DFT results

We ran DFT-r2SCAN on Mg3ReN4 [Pmn21] and found that its magnetic moment is 0.12 Bohr magnetons per atom.
When KPaCl6 [C2/m] is calculated with r²SCAN+rVV10, the mean atoms-in-molecules (AIM) charge on K is 0.90 e, the mean atoms-in-molecules (AIM) charge on Pa is 2.67 e and the mean atoms-in-molecules (AIM) charge on Cl is -0.59 e.